MS1 predicts that Pb substituting for P (3-fold site) in MgP2 (Cmce) (1 in 48) has a cell spin magnetic moment of 1.001 μB and a largest atomic spin magnetic moment of 0.200 μB.